First-principles data

At the LAK on r2SCAN geometries level, an O atom (bonded to 2 In, 1 Ga and 1 Zn; 2.95 Å from the defect) at interstitial H (charge -1; as H on metal; nearest metals Zn at 1.6 Å, Zn at 1.8 Å, Ga at 2.6 Å, Zn at 2.7 Å and In at 3.2 Å) in amorphous InGaZnO4 (a-InGaZnO4) (remark: such values missed their lab check; a learned potential made the glass; usually not the lowest form at this charge) shows an oxygen-17 quadrupolar coupling C_Q of 1.74 MHz.